{"compound": "clean CoO(100) slab", "system": "reaction Co* + Hhfac(g) → Co(hfac)* + H* (on O) at a top Co atom (originally bonded to 5 O), 1.42 nm² cell", "method": "HSE06-D3(BJ)//r²SCAN+rVV10", "remark": "not checked against measurements", "energy change on ligand uptake [eV]": -1.76}
{"compound": "bare α-Al2O3(0001)", "system": "reaction Al* + CH3SH(g) → Al(SCH3)* + H* (on O) at a top Al atom (originally bonded to 3 O), 1.37 nm² cell", "method": "RPBE//r²SCAN+rVV10", "remark": "not checked against measurements", "energy change on ligand uptake [eV]": -0.99}
{"compound": "β-ZrF4(100)", "system": "reaction Zr(acac)2* + F* + Sn(acac)2(g) → Zr(acac)3* + SnF(acac)(g) at a top Zr atom (originally bonded to 6 F), 1.54 nm² cell", "method": "rev-vdW-DF2//r²SCAN+rVV10", "remark": "not checked against measurements; a state may be metastable; crowded by its periodic images", "energy change on ligand uptake [eV]": 0.22}
{"compound": "AlOF in the amorphous phase", "system": "reaction Al* + F* + Hacac(g) → Al(acac)* + HF(g) at a top Al atom (originally bonded to 4 F and 2 O), in a rebuilt form of the surface, 1.39 nm² cell", "method": "r²SCAN+rVV10", "remark": "not checked against measurements; one site of one small amorphous model", "energy change on ligand uptake [eV]": -1.00}
{"compound": "amorphous HfO2 surface with an F coverage of 6.7 nm⁻²", "system": "reaction Hf(hfac)* + F* + Hhfac(g) → Hf(hfac)2* + HF(g) at a top Hf atom (originally bonded to 5 F and 1 O), 1.19 nm² cell", "method": "ωB97M-V//r²SCAN+rVV10", "remark": "not checked against measurements; a state may be metastable; crowded by its periodic images; one patch of a glass that a learned potential made; the surface is metastable, as it has a lower form", "energy change on ligand uptake [eV]": -0.24}
{"compound": "fluorinated β-Ga2O3(010) with 11.6 F/nm²", "system": "reaction Ga* + F* + Hhfac(g) → Ga(hfac)* + HF(g) at a top Ga atom (originally bonded to 3 F and 2 O), 1.37 nm² cell", "method": "r²SCAN+rVV10", "remark": "not checked against measurements; a state may be metastable; the surface is metastable, as it has a lower form", "energy change on ligand uptake [eV]": -0.73}
{"compound": "fluorinated wurtzite ZnO(10-10), with 11.9 F per nm²", "system": "reaction Zn* + PMe3(g) → Zn(PMe3)* at a top Zn atom (originally bonded to 4 F and 1 O), 1.34 nm² cell", "method": "HSE06-D3(BJ)//r²SCAN+rVV10", "remark": "not checked against measurements; a state may be metastable; the surface is metastable, as it has a lower form", "energy change on ligand uptake [eV]": -1.28}
{"compound": "LaCl3(10-10)", "system": "reaction La(hfac)* + Cl* + Hhfac(g) → La(hfac)2* + HCl(g) at a top La atom (originally bonded to 8 Cl), 1.96 nm² cell", "method": "HSE06-D3(BJ)//r²SCAN+rVV10", "remark": "not checked against measurements", "energy change on ligand uptake [eV]": 0.02}
{"compound": "NiCl2(10-14)", "system": "reaction Ni* + Cl* + iPrOH(g) → Ni(OiPr)* + HCl(g) at a top Ni atom (originally bonded to 5 Cl), 1.44 nm² cell", "method": "ωB97M-V//r²SCAN+rVV10", "remark": "not checked against measurements", "energy change on ligand uptake [eV]": 0.43}
{"compound": "β-ZrF4 (-111) facet", "system": "reaction Zr(acac)* + F* + Hacac(g) → Zr(acac)2* + HF(g) at a top Zr atom (originally bonded to 6 F), 1.80 nm² cell", "method": "rev-vdW-DF2//r²SCAN+rVV10", "remark": "not checked against measurements", "energy change on ligand uptake [eV]": 0.01}
{"compound": "ZnF2(110)", "system": "reaction Zn(acac)* + F* + Sn(acac)2(g) → Zn(acac)2* + SnF(acac)(g) at a top Zn atom (originally bonded to 5 F), 1.65 nm² cell", "method": "ωB97M-V//r²SCAN+rVV10", "remark": "not checked against measurements; a state may be metastable; crowded by its periodic images", "energy change on ligand uptake [eV]": 0.09}
{"compound": "LaF3(0001)", "system": "reaction LaH* + F* + SiH4(g) → LaH2* + SiH3F(g) at a top La atom (originally bonded to 9 F), 1.33 nm² cell", "method": "rev-vdW-DF2//r²SCAN+rVV10", "remark": "not checked against measurements", "energy change on ligand uptake [eV]": 1.29}
{"compound": "ZrO2(-111) (monoclinic, fluorinated surface, 18.0 F/nm²)", "system": "reaction Zr(NH3)* + NH3(g) → Zr(NH3)2* at a top Zr atom (originally bonded to already come out onto the surface, 6.4 Å from its site, and has 6 F), in a rebuilt form of the surface, 1.33 nm² cell", "method": "rev-vdW-DF2//r²SCAN+rVV10", "remark": "not checked against measurements; includes a rearrangement of the surface; the surface has many rebuilt forms, and lower ones may exist; the surface is metastable, as it has a lower form", "energy change on ligand uptake [eV]": -1.48}
{"compound": "bare m-ZrO2(-111) surface", "system": "reaction Zr* + HCOOH(g) → Zr(HCOO)* + H* (on O) at a top Zr atom (originally bonded to 6 O), 1.33 nm² cell", "method": "ωB97M-V//r²SCAN+rVV10", "remark": "not checked against measurements", "energy change on ligand uptake [eV]": -2.87}
{"compound": "Ru(0001) with one atom added on the surface", "system": "reaction Ru* + Hacac(g) → Ru(acac)* + 0.5 H2(g) at the added Ru atom (originally bonded to 3 Ru), 1.57 nm² cell", "method": "r²SCAN+rVV10", "remark": "not checked against measurements; its electronic state is in doubt", "energy change on ligand uptake [eV]": -1.86}
{"compound": "fluorinated bixbyite In2O3(111), F areal density 3.4 × 10¹⁴ cm⁻²", "system": "reaction In* + PMe3(g) → In(PMe3)* at a top In atom (originally bonded to 3 O and 3 F), 1.78 nm² cell", "method": "r²SCAN+rVV10", "remark": "not checked against measurements; a state may be metastable", "energy change on ligand uptake [eV]": -1.35}
{"compound": "α-AlF3(11-20) surface", "system": "reaction Al(acac)2* + F* + Hacac(g) → Al(acac)3* + HF(g) at a top Al atom (originally bonded to 5 F), 1.39 nm² cell", "method": "rev-vdW-DF2//r²SCAN+rVV10", "remark": "not checked against measurements; a state may be metastable", "energy change on ligand uptake [eV]": 0.52}
{"compound": "amorphous HfF4", "system": "reaction HfCl3* + F* + SiCl4(g) → HfCl4* + SiFCl3(g) at a top Hf atom (originally bonded to 6 F), 1.39 nm² cell", "method": "ωB97M-V//r²SCAN+rVV10", "remark": "not checked against measurements; a state may be metastable; one site of one small amorphous model", "energy change on ligand uptake [eV]": 0.26}
{"compound": "bare (110) surface of rutile TiO2", "system": "reaction Ti(acac)2* + Hacac(g) → Ti(acac)3* + H* (on O) at a top Ti atom (originally bonded to 5 O), 1.15 nm² cell", "method": "RPBE//r²SCAN+rVV10", "remark": "not checked against measurements; a state may be metastable; crowded by its periodic images; sensitive to the slab's thickness", "energy change on ligand uptake [eV]": 0.39}
{"compound": "MgCl2(10-14)", "system": "reaction Mg* + Cl* + CF3COOH(g) → Mg(CF3COO)* + HCl(g) at a top Mg atom (originally bonded to 5 Cl), 1.56 nm² cell", "method": "ωB97M-V//r²SCAN+rVV10", "remark": "not checked against measurements", "energy change on ligand uptake [eV]": -0.20}
{"compound": "YF3(010)", "system": "reaction Y* + NH3(g) → Y(NH3)* at a top Y atom (originally bonded to 8 F), 1.66 nm² cell", "method": "rev-vdW-DF2//r²SCAN+rVV10", "remark": "not checked against measurements", "energy change on ligand uptake [eV]": -1.03}
{"compound": "Cu(111) with one atom added on the surface", "system": "reaction Cu* + HCOOH(g) → Cu(HCOO)* + 0.5 H2(g) at the added Cu atom (originally bonded to 3 Cu), 1.37 nm² cell", "method": "r²SCAN+rVV10", "remark": "not checked against measurements", "energy change on ligand uptake [eV]": -1.22}
{"compound": "CaF2(111)", "system": "reaction Ca(CH3)* + F* + Al(CH3)3(g) → Ca(CH3)2* + AlF(CH3)2(g) at a top Ca atom (originally bonded to 7 F), 1.52 nm² cell", "method": "HSE06-D3(BJ)//r²SCAN+rVV10", "remark": "not checked against measurements", "energy change on ligand uptake [eV]": 1.03}
{"compound": "GaF3 in the amorphous phase", "system": "reaction Ga* + F* + SiCl4(g) → GaCl* + SiFCl3(g) at a top Ga atom (originally bonded to 5 F), 1.39 nm² cell", "method": "ωB97M-V//r²SCAN+rVV10", "remark": "not checked against measurements; one site of one small amorphous model", "energy change on ligand uptake [eV]": -0.92}